First-principles data

## Al3Sc (scandium trialuminide) in Pm-3m, L12, [100] uniaxial compression, all other stresses zero
DFT-r2SCAN results
Al-Sc bond length (most elongated or least shortened bond) under a compressive strain of 10%: 2.968 angstrom
Al-Sc bond length (most elongated or least shortened bond) under a compressive strain of 11%: 2.985 angstrom
Al-Sc bond length (most elongated or least shortened bond) under a compressive strain of 11.4%: 2.991 angstrom
Al-Sc bond length (most elongated or least shortened bond) under a compressive strain of 12%: 3.004 angstrom
Al-Sc bond length (most elongated or least shortened bond) under a compressive strain of 14%: 3.077 angstrom